Simulation summary

Hf4ZrCN4 (Imm2) (-0.8% biaxial strain in the (001) plane) was studied in r2SCAN, where its cell length a equals 3.196 Å, its lattice constant b equals 4.513 Å, its unit cell dimension c equals 16.18 Å, its crystallographic density Dx equals 12.43 g/cc, its mean nearest-neighbour distance equals 2.245 Å and its smallest first-neighbour distance of carbon equals 2.233 Å.